AgBTe2 in I-42d by r²SCAN+rVV10 => heat of formation 0.15 eV/atom
TaAl in Cmcm by HSE06 => atomic volume 16.6 A^3/atom
PbSnSSe in R-3m by HSE06 => calculated energy band gap 0.22 eV
RhNi2Co3 in P4/mmm by PBEsol => elastic constant C13 185.1 GPa, elastic constant C33 321.7 GPa, elastic constant C44 166.3 GPa, largest on-site spin moment 1.730 μ_B, Hill-averaged Poisson ratio 0.282, polycrystalline longitudinal sound velocity 6.323 km/s